Calculated properties

antipolar orthorhombic (Pbca) HfO2 doped with 50 cat.% Zr, zero external stress, random alloy modelled by one Hf16Zr16O64 SQS | PBEsol | shortest edge of the pseudocubic cell 5.006 Å | middle edge of the pseudocubic cell 5.058 Å | longest edge of the pseudocubic cell 5.233 Å
HfO2:Ba (3.12 cat%) in the monoclinic P21/c phase with compensating V_O on 1.56% of sites, εxx = εyy = 0% referred to the polar phase's (111) plane, this phase's own lowest-energy orientation, one SQS realization, Hf31BaO63 | LDA (remark: not checked against measurements; the monoclinic phase is strongly distorted) | shortest edge of the pseudocubic cell 5.037 Å | middle edge of the pseudocubic cell 5.117 Å | longest edge of the pseudocubic cell 5.349 Å
P21/c ZrO2 with 6.25% of the cations replaced by Ce, εxx = εyy = +2% referred to the polar phase's (111) plane, this phase's own lowest-energy orientation, one SQS realization, Zr30Ce2O64 | LDA (remark: not checked against measurements) | shortest edge of the pseudocubic cell 4.953 Å | middle edge of the pseudocubic cell 5.090 Å | longest edge of the pseudocubic cell 5.320 Å
(Al,Sc):ZrO2, tetragonal P42/nmc, 3.12% Al plus 3.12% Sc cation-site substitution with compensating vacancies on 1.56% of O sites, zero external stress, random alloy modelled by one Zr30AlScO63 SQS | PBEsol (remark: not checked against measurements) | shortest edge of the pseudocubic cell 5.061 Å | middle edge of the pseudocubic cell 5.061 Å | longest edge of the pseudocubic cell 5.152 Å
tetragonal (P42/nmc) phase of ZrO2 doped with Mg on 3.12% of cation sites, with 1.56% of the O sites vacant for charge compensation, εxx = εyy = 0% referred to the polar phase's (111) plane, this phase's own lowest-energy orientation, one SQS realization, Zr31MgO63 | r2SCAN (remark: not checked against measurements) | shortest edge of the pseudocubic cell 5.093 Å | middle edge of the pseudocubic cell 5.095 Å | longest edge of the pseudocubic cell 5.215 Å
HfO2:La (6.25 cat%) in the monoclinic P21/c phase with compensating V_O on 1.56% of sites, εxx = εyy = +1% referred to the polar phase's (001) plane, this phase's own lowest-energy orientation, one SQS realization, Hf30La2O63 | LDA (remark: not checked against measurements) | shortest edge of the pseudocubic cell 5.053 Å | middle edge of the pseudocubic cell 5.184 Å | longest edge of the pseudocubic cell 5.263 Å
antipolar orthorhombic (Pbca) ZrO2 doped with 12.5 cat.% Si, zero external stress, random alloy modelled by one Zr28Si4O64 SQS | r2SCAN (remark: not checked against measurements) | shortest edge of the pseudocubic cell 5.034 Å | middle edge of the pseudocubic cell 5.103 Å | longest edge of the pseudocubic cell 5.178 Å
cation–anion co-doped tetragonal Hf0.5Zr0.5O2 (P42/nmc) with Ta on 3.12% of cation sites and N on 1.56% of anion sites, zero external stress, random alloy modelled by one Zr16Hf15TaO63N SQS | PBEsol (remark: not checked against measurements) | shortest edge of the pseudocubic cell 5.056 Å | middle edge of the pseudocubic cell 5.057 Å | longest edge of the pseudocubic cell 5.176 Å
HfO2:Y (12.5 cat%) in the monoclinic P21/c phase with compensating V_O on 3.12% of sites, εxx = εyy = 0% referred to the polar phase's (001) plane, this phase's own lowest-energy orientation, one SQS realization, Hf28Y4O62 | PBEsol (remark: not checked against measurements) | shortest edge of the pseudocubic cell 5.055 Å | middle edge of the pseudocubic cell 5.239 Å | longest edge of the pseudocubic cell 5.300 Å
P21/c ZrO2 with 3.12% of the cations replaced by Ti, zero external stress, random alloy modelled by one Zr31TiO64 SQS | PBEsol (remark: not checked against measurements) | shortest edge of the pseudocubic cell 5.118 Å | middle edge of the pseudocubic cell 5.200 Å | longest edge of the pseudocubic cell 5.290 Å
tetragonal (P42/nmc) phase of Hf0.5Zr0.5O2 doped with Y on 6.25% of cation sites, with 1.56% of the O sites vacant for charge compensation, εxx = εyy = -1% referred to the polar phase's (001) plane, this phase's own lowest-energy orientation, one SQS realization, Hf15Zr15Y2O63 | r2SCAN (remark: not checked against measurements) | shortest edge of the pseudocubic cell 5.016 Å | middle edge of the pseudocubic cell 5.118 Å | longest edge of the pseudocubic cell 5.225 Å
monoclinic Hf0.75Zr0.25O2 (P21/c) missing 3.12% of its O atoms, with the resulting vacancies uncompensated, zero external stress, random alloy modelled by one Hf24Zr8O62 SQS | r2SCAN+rVV10 (remark: not checked against measurements) | shortest edge of the pseudocubic cell 5.091 Å | middle edge of the pseudocubic cell 5.199 Å | longest edge of the pseudocubic cell 5.245 Å